Computed values

Mo3Ta2V [P4/mmm], (101) surface plane, film 6.0 angstroms in thickness by DFT-r2SCAN => vacuum work function 3.78 eV
CdO4U [Cmmm], (010) surface plane, film 10.6 angstroms in thickness by HSEsol => theoretical energy band gap 3.79 eV
Pb5STe4 [Immm] by SevenNet-l3i5 (machine-learned potential) => bulk elastic modulus 39 GPa
Ag6Au5Sn [Immm], neutral Au vacancy (V_Au) (site 2 of 3), calculated in a cell of 36 atoms by DFT-PBEsol => density of electronic states g(E) within roughly 0.4 eV on either side of the Fermi level 0.287 states/eV per atom
HfS2Se2V [Cm], 2D slab, 1 ML by HSE06+D3(BJ) (remark: doubtful: it includes the strain energy of another functional's geometry) => ΔEf -1.14 eV/atom
IrNi [R-3m], (10-10) surface plane, film 5.3 angstroms in thickness by DFT-r2SCAN => density of electronic states g(E) within roughly 0.2 eV on either side of the Fermi level 1.231 states/eV per atom, spin polarisation in the vicinity of the Fermi level -28.14 %, largest local spin magnetic moment μ_spin 0.968 μB
Cl2FrI [R-3m], (10-10) surface plane, film 10.9 angstroms in thickness by DFT-HSE06 => avg. NN distance rNN 2.819 angstrom, geometric slab thickness excluding atomic radii 9.572 angstrom, separation of the closest pair of atoms 2.481 angstrom
Ca4Mg [P-421c], (001) surface plane, film 7.7 angstroms in thickness by DFT-r2SCAN (remark: doubtful: the k-mesh, or the interpolation on it, may be too coarse) => vacuum work function 2.71 eV
HgNaSe [C2/m], (010) surface plane, film 13.4 angstroms in thickness by DFT-HSE06 => EA 2.82 eV
anticotunnite dilithium sulfide, (010) surface plane, film 9.4 angstroms in thickness by DFT-r2SCAN => EA 1.54 eV
Al3CuIr4 [Fmmm] by HISS => theoretical energy band gap 0.00 eV
SSb2Se2 [R-3m] by rev-vdW-DF2 => ΔEf -0.31 eV/atom